LaPdZnGe2 [I-4m2], Va_Ge^{0} center, 25-atom cell
functional: optPBE-vdW
D(E) averaged from about 0.4 eV below to about 0.4 eV above EF: 0.401 states/eV per atom

Ag5Al7 [P2/m], neutral Ag vacancy (next to 6 Ag and 6 Al), 24-atom cell
functional: LAK
D(E) averaged from about 0.4 eV below to about 0.4 eV above EF: 0.338 states/eV per atom

K4W2OCl10 [Fmmm]
functional: HSE06
remark: doubtful: the cells may differ in a second way, such as a distortion that only some of them made, so their differences needn't come from the stated change
D(E) averaged from about 0.4 eV below to about 0.4 eV above EF: 0.274 states/eV per atom

LaYRu2Zn [Cm]
functional: OFR2
D(E) averaged from about 0.4 eV below to about 0.4 eV above EF: 0.791 states/eV per atom

Sr3ScTi2O9 [P-3m1], neutral Sr vacancy (site 2 of 2), 30-atom cell
functional: HSEsol
D(E) averaged from about 0.4 eV below to about 0.4 eV above EF: 0.416 states/eV per atom

W2MoSiC4 [P3m1], N_C center (next to 3 Mo and 1 W), 1 in 16
functional: PBEsol
D(E) averaged from about 0.4 eV below to about 0.4 eV above EF: 0.467 states/eV per atom

Ti7FeIn4N4 [P-3m1], middle pair
functional: rMS-RPBEl
D(E) averaged from about 0.4 eV below to about 0.4 eV above EF: 0.518 states/eV per atom
near-EF spin polarization: -12.07 %
cell spin magnetic moment: 4.173 μ_B
largest atomic spin magnetic moment: 2.342 μ_B

rock-salt ScS [Fm-3m], Bi substituting for Sc, 1 in 27
functional: r²SCAN
D(E) averaged from about 0.4 eV below to about 0.4 eV above EF: 0.437 states/eV per atom